Computed values

Task: estimate the OFR2 result for Cu4Ge2SeSTe4 (Cm, #8) (remark: doubtful: it includes the strain energy of another functional's geometry).
Answer: formation energy referenced to the Imm2 phases of Cu2GeSeTe2 and Cu2GeSTe2 1.171 meV atom⁻¹